Q: What does rVV10 give for In₂O₂ClBr (Pmm2, orthorhombic)?
A: The highest Γ-point phonon frequency of the simulation cell is 592.5 cm^-1.

Task: estimate the r2SCAN result for AuGaTeSe (I2₁2₁2₁, orthorhombic).
Answer: highest Γ-point phonon frequency of the simulation cell 218.7 cm^-1

Task: estimate the MACE-MPA-0 (machine-learned potential) result for HgMg3STe3 (C2) (on the lattice of HgMn3STe3) (remark: doubtful).
Answer: highest Γ-point phonon frequency of the simulation cell 317.9 cm^-1

Task: estimate the PBEsol result for BeAg₂SnTeSe₃ (P1, triclinic).
Answer: highest Γ-point phonon frequency of the simulation cell 468.4 cm^-1, E_mix (ref. BeAg₂SnSe₄ and BeAg₂SnTe₄, both I4̄) 7.155 meV/atom and directionally averaged hole effective mass (harmonic mean) 0.123 m0